formula  space group  case  theory  remark  result
Ni3Si  Pm-3m  Zn migration by the interstitial mechanism  r2SCAN meta-GGA  -  Bader charge on Zn at the saddle point -0.09 e; magnetic moment of Zn at the transition state 0 μB; saddle-point relaxation volume 22.3 Å3; d_min(Zn-Ni) at the TS 2.12 Å; d_min(Zn-Si) at the TS 2.25 Å
GaN(0001) with three OH and one H2O per four outermost Ga atoms, one on each  -  Zn atom (in C2H5Zn; bonded to C, and to 3 O of the surface) of the adsorbed product of the step O-H* + ZnEt2 → O-ZnEt* + C2H6, adsorbate coverage of 0.95 per nm²  r²SCAN on r²SCAN+rVV10 geometries  the slab has an unscreened polarization field; the surface is metastable, as it has a lower form; the product may have lower forms  Bader charge on Zn in the ground state 1.09 e; Bader charge on core-ionised Zn, counting the hole's positive charge 1.67 e; Bader electrons gained by the adsorbate upon core-hole creation (overestimates the charge transfer) 0.21
Zn adatom on free-standing single-layer 1T-PtSe2 with a V_Pt monovacancy  -  as adsorbed, bottom-side approach  r²SCAN+rVV10  -  Bader charge of Zn 0.77 e; Hirshfeld moment on Zn 0.00 μB; net magnetic moment (spin) 0.0 μB; nearest-neighbour Zn–Se distance 2.34 Å
zinc-blende ZnS  F-43m  Cl on S's site next to a vacancy of S, charge +1, atom: Zn with 2 S at 2.47 Å, 1 Cl at 2.85 Å and 2 Zn at 2.85 Å, 1.5 Å from the defect  r2SCAN meta-GGA  -  ground-state Bader charge of Zn 0.46 e; shift in the QTAIM atomic charge of Zn from its value in the defect-free crystal -0.48 e
RuTi  No. 221  zinc diffusion via vacancies, replacing ruthenium, with a ruthenium-site vacancy as its partner  r2SCAN meta-GGA  -  Bader charge on Zn at the saddle point -0.71 e; magnetic moment of Zn at the transition state 0 μB; saddle-point relaxation volume 2.9 Å3; d_min(Zn-Ti) at the TS 2.65 Å; d_min(Zn-Ru) at the TS 2.98 Å
single interstitial Zn atom in a-ZrB2  -  inserted into the largest voids, then relaxed, average over sites  r2SCAN meta-GGA  a learned potential made the glass  Bader partial charge of zinc at the transition state of the lowest-activation-energy hop -0.17 e; Bader volume of Zn at the transition state of the easiest hop 14.4 Å3; on-site magnetic moment of zinc at the saddle point of the lowest-activation-energy hop 0 μB; d_min(Zn–X), X = any atom, at the lowest-energy-barrier saddle point 2.05 Å
TiTaN2  No. 141  nitrogen-site zinc, atomically ordered alloy  r2SCAN meta-GGA  -  Bader charge on Zn -1.19 e; μ(Zn) 0 μB; trace of the relaxation volume tensor 12.3 Å3; shortest Zn-Ti interatomic distance 2.29 Å; shortest Zn-Ta interatomic distance 2.36 Å
a-InGaZnO4 (6.9 OH/nm²)  -  surface Zn atom (bonded to 3 O, and to N of the adsorbate; 1.0 Å below the adsorbate-free surface's top heavy atom) beside intact adsorbed (3-dimethylaminopropyl)dimethylindium, adsorbate coverage of 0.86 per nm²  r²SCAN on r²SCAN+rVV10 geometries  one small patch, and a learned potential made the glass; the surface is metastable, as it has a lower form; partly dissociated, with a bond stretched by over 18%; a bond of the surface opens  Bader charge on Zn in the ground state 1.29 e; Bader charge on core-ionised Zn, counting the hole's positive charge 1.87 e
zinc in place of an tantalum atom in amorphous Cu50Ta50  -  mean across local environments, one per site  r2SCAN meta-GGA  a learned potential made the glass  Bader charge of Zn -0.24 e; Bader volume of Zn 14.1 Å3; magnetic moment per Zn atom 0 μB; minimum interatomic distance to Zn 2.48 Å